crystal & space group & case & method & remark & average volume per atom [Å3/atom] \\
\hline
tetragonal CuAuZnPbSe$_{4}$ & I$\bar{4}$ & - & GGA-PBEsol & - & 25 \\
triclinic AgBi$_{3}$S$_{6}$ & P$\bar{1}$ & - & PET-OMat-S (machine-learned potential) & - & 25 \\
monoclinic CuNiO$_{2}$ & C2/m & - & GGA-PBEsol & doubtful: it relaxed to a cell whose proportions differ from the given one's by over 8% & 10 \\
tetragonal MoRh & P4/mmm & - & PET-OMAD-S (machine-learned potential) & - & 14 \\
tetragonal TaMoVCrC$_{2}$ & P4mm & +2% axial strain in the [110] direction & GGA-PBEsol & - & 11 \\
LaCo2B2 & I4/mmm & at 6 GPa & r²SCAN & - & 13 \\
CaPtFeSi2 & I-4m2 & - & r²SCAN & - & 16 \\
LaSc2RhZn2 & I4mm & - & SG4 & - & 20 \\
rhombohedral Zr$_{2}$InN & R$\bar{3}$m & - & r²SCAN & - & 17 \\
rhombohedral MgCd$_{2}$WO$_{6}$ & R3 & at p = 2.5 GPa & r²SCAN & - & 11 \\
orthorhombic La$_{2}$NiZnSi$_{2}$ & Pmm2 & - & r2SCAN+rVV10 & - & 21 \\
cubic ordered Mg$_{0.5}$Zn$_{0.5}$La & Fm$\bar{3}$m & - & WC & - & 27 \\
rhombohedral AgH$_{3}$N$_{3}$C$_{3}$O$_{3}$Cl & R3m & - & GGA-PBEsol & - & 13 \\
orthorhombic AuHS & Aem2 & - & rVV10 & - & 19 \\
monoclinic Ca$_{2}$Al$_{3}$InO$_{8}$ & Pm & - & rMS-RPBEl & - & 12 \\
monoclinic ScSbSe$_{3}$ & P2$_{1}$/m & -2% axial strain in the [100] direction & rVV10 & - & 27 \\